Calculated properties

[DD-PBE0 on HSE06 geometries] HfO2 (Pca21), (O(i)–Zr(Hf)) defect complex, charge -1, spin 1/2, about C1 symmetry, nucleus: O with 1 O at 2.00 Å and 4 Hf at 2.07 to 2.88 Å, part of the defect and with the most spin (remark: this charge is never the stable one; the electron may be partly the host's own): ¹⁷O isotropic hyperfine coupling constant = -60.7 MHz, anisotropic ¹⁷O hyperfine coupling constant b (A∥ = a + 2b) = -89.6 MHz, quadrupolar coupling constant χ of oxygen-17 = -8.20 MHz, spin density integrated over the atom's Voronoi cell = 0.544 electrons